In interstitial in a-Si3N4, total cell charge +1, mean over cells of the lowest-energy site by r²SCAN (remark: this method missed its lab check; a learned potential made the glass; the guest binds to a flaw of the glass in some cells) → dNN of In 2.30 Å
Ir (Fm-3m), In on Ir's site at the 1/2⟨110⟩ 60° dislocation, Burgers vector 1/2⟨110⟩, line along ⟨110⟩, glide plane (111), one defect per 8.1 Å of line by GGA-PBEsol → nearest-neighbor distance of In at the dislocation core 2.68 Å, Löwdin atomic charge of In at the dislocation core -0.73 e, distance of the lowest-energy site from the dislocation core centre 4.2 Å, excess Voronoi volume of its most stable site in the clean dislocation core 8.2 %
In interstitial in a-Al3O3N, total cell charge 0, mean over cells of the lowest-energy site by r²SCAN (remark: this method missed its lab check; a learned potential made the glass; charge or spin leaves the guest in some cells) → dNN of In 2.27 Å
In interstitial in a-Si2N2O, total cell charge +3, mean over cells of the lowest-energy site by r²SCAN (remark: this method missed its lab check; a learned potential made the glass; the guest binds to a flaw of the glass in some cells) → dNN of In 2.08 Å
single In impurity atom in a borosilicate glass of composition four B to 15 Si, total cell charge +3, mean over cells of the lowest-energy site by r²SCAN (remark: this method missed its lab check; the glass is a bond-switching model) → dNN of In 2.17 Å
elemental silicon (Si) (Fd-3m, cubic), In dopant on the Si lattice site at the Shockley partial with 90° between its line and Burgers vector, Burgers vector 1/6⟨112⟩, line along ⟨110⟩, glide plane (111), core structure: glide set, with the single-period reconstruction, one defect per 15.4 Å of line by r²SCAN → nearest-neighbor distance of In in bulk, q = -1 2.51 Å, net charge on the indium atom from Löwdin population analysis, for the bulk defect with total charge -1 -0.07 e
In interstitial in a-Si4O5N2, total cell charge +2, mean over cells of the lowest-energy site by r²SCAN (remark: this method missed its lab check; a learned potential made the glass) → dNN of In 2.15 Å
single In interstitial in H-free a-SiOC containing 9% C, total cell charge +1, mean over cells of the lowest-energy site by r²SCAN (remark: this method missed its lab check; the glass is a bond-switching model) → dNN of In 2.74 Å
an extra In atom in amorphous Al2O3, charge +3, mean over cells' lowest sites by r²SCAN (remark: this method missed its lab check; a learned potential made the glass) → dNN of In 2.08 Å
one In interstitial in carbon-doped oxide (SiCOH) with a methyl-to-Si ratio of 1/3, total cell charge +2, mean over cells of the lowest-energy site by r²SCAN (remark: this method missed its lab check; the glass is a bond-switching model) → dNN of In 2.28 Å
extra In atom in OSG (SiCOH) with a methyl group on every Si, total cell charge +1, mean over cells of the lowest-energy site by r²SCAN (remark: this method missed its lab check; the glass is a bond-switching model) → dNN of In 2.53 Å
one excess In atom in hydrogenated a-Si with 10% H, total cell charge +3, mean over cells of the lowest-energy site by r²SCAN (remark: this method missed its lab check; a learned potential made the glass; charge or spin leaves the guest in some cells) → dNN of In 2.67 Å